Calculated properties

Calculations on ordered Mg0.25Hg0.5Zn0.25O (Pmmm) with MACE-MPA-0 (machine-learned potential) yield an enthalpy of formation of -1.0 eV/atom.
With MACE-MPA-0+D3(BJ) (machine-learned potential), we obtain for Pb2ZrTiO6 (Pmm2) (+3% shear strain between [001] and [100]) a strain energy of 0.154 meV/atom and a τ_shear of 0.711 GPa.
Calculations on MgZnCu (Imma) (+2.4% uniaxial strain along [100]) with DFT-r2SCAN yield a computed band gap of 0.0 eV.
Calculations on SrCa2Cu3O6 (Cmmm) with DFT-PBE yield a lattice parameter a of 5.516 angstrom, a b-axis lattice constant of 16.55 angstrom, a c-axis lattice parameter of 3.297 angstrom, a D_calc of 5.013 g/cm3 and a ⟨dNN⟩ of 2.097 angstrom.